Computed values

formula; system; theory; remark; result
Si–N bond cleavage in Si(NH₂)₃-NHSi(CH₃)₃ (a cluster model of SiCN) by HF in aqueous solution; 3 further explicit waters, etchant at 1 mol/L, associative path; LC-ωPBE-D3(BJ)/SMD//B3LYP-D4; this method missed its lab check; "ΔG_TS4 relative to the sum of the isolated reactants (Si-N scission, T = 25 °C) -12.5 kJ/mol; Gibbs energy ΔG of the post-reactive complex relative to the reactants at infinite separation (25 °C) -76.4 kJ/mol"
the aqueous cleavage of the Sb-O bond of Sb(OH)2-OSb(OH)2 (a cluster model of the native oxide of a III-V compound of Sb) by F⁻; 3 further explicit waters, etchant at 1 mol/L, associative path; PBE0-D3(BJ)/SMD//B3LYP-D4; "this method missed its lab check; no saddle was found, so a constrained structure stands in for it; in ωB97M-V/SMD it lies below a neighboring minimum, so is no barrier from that side"; ΔG_TS4 relative to the sum of the isolated reactants (Sb-O scission, T = 25 °C) 49.5 kJ/mol
Si–O bond cleavage in SiF₃-OSiH₃ (a cluster model of SiO₂) by H₂F₃⁻ in aqueous solution; 3 further explicit waters, etchant at 1 mol/L, associative path; ωB97M-V/SMD//B3LYP-D4; this method missed its lab check; "ΔG_TS4 relative to the sum of the isolated reactants (Si-O scission, T = 25 °C) -17.7 kJ/mol; Gibbs energy ΔG of the post-reactive complex relative to the reactants at infinite separation (25 °C) -39.9 kJ/mol"
cleavage of the Ge–O bond by aqueous F⁻ in the Ge(OH)F₂-OGe(OH)₃ cluster model of GeO₂; 3 further explicit waters, etchant at 1 mol/L, associative path; ωB97M-V/C-PCM//B3LYP-D4; this method missed its lab check; "ΔG_TS4 relative to the sum of the isolated reactants (Ge-O scission, T = 25 °C) -34.6 kJ/mol; Gibbs energy ΔG of the post-reactive complex relative to the reactants at infinite separation (25 °C) -51.8 kJ/mol"